## Al substituting for Sc at the Σ5 (310)[001] symmetric tilt grain boundary in L12 Al3Sc, 0.95 solute atoms per nm²
RPBE results
remark: not checked against measurements
segregation energy from the same sort of site in bulk Al3Sc (negative if bound) at the most stable site: -0.78 eV